Calculated properties

Ti5Ta2Pd [Fmm2], neutral Ti vacancy (site 1 of 3), 32-atom cell, from the pure elements; r²SCAN+D3(BJ); E_f: 1.73 eV
Al2Co3Fe [No. 123], neutral Co vacancy defect (Vac(Co)) (14-fold site), 24-atom supercell, elemental reference states; r²SCAN+rVV10 (remark: doubtful); E_f: 1.79 eV
GeSi7C7Sn [No. 25], neutral C self-interstitial (C(i)), 32-atom supercell, elemental reference states; PET-MAD-S 1.6 (machine-learned potential); E_f: 2.56 eV
Al3In3Y2N8 [No. 81], neutral interstitial O (O(i)), 32-atom supercell, elemental reference states; r²SCAN; E_f: -0.26 eV
Bi2MnTe4 [No. 2], neutral Mn vacancy defect (Vac(Mn)) (site 2 of 2), 28-atom supercell, elemental reference states; HSE (remark: not the ground state; doubtful: it includes the strain energy of another functional's geometry); E_f: 2.88 eV
GeSi6C [No. 25], neutral Si vacancy defect (Vac(Si)) (site 4 of 6), 32-atom supercell, elemental reference states; GGA-PBEsol; E_f: 2.16 eV
NiFeAs [No. 157], neutral As vacancy defect (Vac(As)) (next to 6 Fe and 3 Ni), 27-atom supercell, elemental reference states; BEEF-vdW (remark: not the ground state; doubtful: it includes the strain energy of another functional's geometry); E_f: 1.62 eV
TaVPt6 [P4/mmm], neutral Ta-on-Pt antisite (next to 8 Pt and 4 V), 32-atom cell, from the pure elements; MACE-MPA-0 (machine-learned potential); E_f: -0.68 eV
Li2MgTiO4 [I-4m2], neutral Li interstitial, 40-atom cell, from the pure elements; r²SCAN+D3(BJ); E_f: 0.37 eV
AgPdCa4 [No. 123], neutral Ag on the Pd site (Ag(Pd)), 24-atom supercell, elemental reference states; revTPSS (remark: doubtful: it includes the strain energy of another functional's geometry); E_f: 0.97 eV
BaLa2RuO6 [R-3], neutral Ba-on-La antisite, 40-atom cell, from the pure elements; MACE-MPA-0 (machine-learned potential); E_f: 1.89 eV
Sr2Zn3Al4Si [P-4m2], neutral Si interstitial, 30-atom cell, from the pure elements; r²SCAN; E_f: 2.85 eV
Ga4Ni3PdLa2 [No. 115], neutral Ni on the La site (Ni(La)), 30-atom supercell, elemental reference states; SOGGA11 (remark: doubtful: it includes the strain energy of another functional's geometry); E_f: 2.82 eV
AlSeO4F [No. 2], neutral F self-interstitial (F(i)), 28-atom supercell, elemental reference states; DFT-LDA (remark: doubtful: it includes the strain energy of another functional's geometry); E_f: 0.65 eV
Mg3S2Se [No. 9], neutral Mg vacancy defect (Vac(Mg)) (site 2 of 3), 72-atom supercell, elemental reference states; MACE-MPA-0 (machine-learned potential); E_f: 4.11 eV
NbHf2S3Te3 [No. 156], neutral Te vacancy defect (Vac(Te)) (site 3 of 3), 36-atom supercell, elemental reference states; MACE-MPA-0 (machine-learned potential) (remark: doubtful: it includes the strain energy of another functional's geometry); E_f: 1.84 eV